Ga7AlP3As5 (Pm) by PET-MAD-S 1.6 (machine-learned potential) -> atomic volume 21.8 Å^3/atom
AlBN2, (11-20)-oriented film, about 7 Å thick, with P for the outermost N by DFT (PBE) -> VBM depth below vacuum 5.31 eV